| formula | space group | system | functional | remark | result |
|---|---|---|---|---|---|
| cubic copper (Cu) | Fm-3m, no. 225 | suspended (111)-oriented film, 1.24 nm in thickness,, 6 atomic layers, with 9 N atoms/nm² adsorbed in an ordered layer on the top face | RPBE on rescaled r²SCAN geometries | - | highest atom-resolved magnetic moment 0.00 μB |
| ZB indium arsenide | - | Ge_As, charge -1, no free-carrier scattering, 1e20 defects/cm³ | PBEsol (partly with r²SCAN force constants) + T-matrix and Boltzmann transport | the same calculation in r2SCAN missed its lab check on dopants that give free carriers; the defect's scattering is probably a little low; the change in the bonds probably reaches beyond the atoms calculated; the host's gap nearly or wholly closes in this functional | reduction in lattice thermal conductivity at 300 K 12 %; extra thermal resistivity at T = 300 K 6.6 m K/kW |
| gaseous Mo(MeCp)⁻ | - | septet, anion of: (methylcyclopentadienyl)molybdenum | r²SCAN-D4//ωB97X-D3(BJ) | - | electronic energy of the triplet relative to the septet 0.77 eV |
| Rh(100) surface carrying 20.9 adsorbed oxygen atoms per nm², with no termination before adsorption | - | 1.15 nm² cell | r²SCAN+rVV10 | a rebuilt layer, which a real surface needn't reach; its electronic state is in doubt; r2SCAN+rVV10's magnetism here may be an artefact; this coverage is unstable against its neighbours, or a lower structure was missed | total number of ruptured back bonds in the cell 56 |
| gaseous [Mg(NMe2)2]2 | - | - | PBE0-D3(BJ) | - | d_min(Mg-N), central atom to ligand 1.905 Å; upper end of the range of central Mg to ligand N distances 2.073 Å; intrinsic atomic orbital charge on the central Mg 1.58 e; Q_Bader of the central Mg 1.69 e; M···M distance (M = central atom) 2.863 Å |
| amorphous In-Ga-O with In:Ga = 2:1 | - | In atom (neighbours O at 2.10, 2.11, 2.11, 2.14 and 2.21 Å; nearest metal Ga at 3.06 Å; 2.36 Å from the defect) at an O vacancy (charge +1; the missing O was bonded to 4 In; nearest metals In at 2.1 Å, In at 2.2 Å, In at 2.4 Å, In at 2.5 Å and Ga at 3.4 Å) | HSE06 on r²SCAN geometries | not checked against measurements; a learned potential made the glass; it may ionize in a larger cell; this method's Ga and In couplings were 30 to 70% too small in two measured radicals; the isotropic part lacks core polarization; this form is never the stable one in HSE06 | isotropic part of the ¹¹⁵In hyperfine tensor 464 MHz; A_min(¹¹⁵In) (hyperfine principal value of smallest magnitude) 452 MHz; principal value of A(¹¹⁵In) with the second-largest magnitude 454 MHz; largest-magnitude principal value of the ¹¹⁵In hyperfine tensor 486 MHz |
| product complex of the gas-phase reaction RuCp2 + SiH(OSiH3)3 → RuHCp + Si(OSiH3)3(cyclo[CHCHCHCHCH]) | - | singlet; second reactant: a molecular model of a hydride; surface modeled: silica | ωB97X-D3(BJ) | - | relative entropy at 298 K and 1 bar (vs. separated reactants) -188.1 J/(mol K); total Hirshfeld charge of the reactant 1 fragment 0.11 e |
| H* on EtCp-precovered Ru(0001) (1.3 EtCp/nm²) | - | 1.59 nm² cell | r²SCAN+rVV10//rev-vdW-DF2 | the same calculation in rev-vdW-DF2 missed its lab check on clean surfaces | reaction energy of formation from gaseous H₂ -0.71 eV |
| (Zn, Si)-codoped w-AlN with Zn on 25% and Si on 25% of cation sites | - | stress-free, one quasi-random Al24Zn12Si12N48 cell | DFT-LDA | - | piezoelectrically stiffened longitudinal sound velocity along the c axis 9.96 km/s |
| unsupported 6-cation-layer ZrO₂ (110) slab cleaved from the tetragonal P42/nmc phase | - | indexed on a 3.6 × 3.6 × 5.2 Å cell, with 1 NH3 taken up on each face per 26 Å² cell | LDA on r²SCAN+rVV10 geometries | not checked against measurements; it may have no barrier to the lower form; only metastable | surface energy (mean of both faces, relative to the crystal and free NH3 at 0 K) 1.13 J/m2; E_form from bulk monoclinic P21/c and free molecular NH₃ at 0 K 366.2 meV per cation; E_ads per NH₃ on the clean slab (negative if exothermic) -1.685 eV |
| gas-phase dissociative electron attachment e⁻ + MoPhF5 → MoF5 + Ph⁻ | - | - | ωB97M-V//ωB97X-D3(BJ) | not checked against measurements | minimum energy thermochemically required for the reaction at 0 K 0.20 eV |
| first intermediate in the aqueous oxidation of the Ga-P bond of Ga(OH)2(H2O)-PH2 (a cluster model of GaP) by H2O2 with H3O⁺ | - | 3 further explicit waters, etchant at 1 mol/L, its parts already together, multistep oxidation; at this point: with the bond whole and no new group other than water on the metal after the oxidant has split | ωB97M-V/SMD//B3LYP-D4 | - | Wiberg bond index of the Ga–P bond to the leaving group 0.71; IAO charge on the central Ga atom 1.20 e; leaving-phosphorus IAO charge 0.87 e |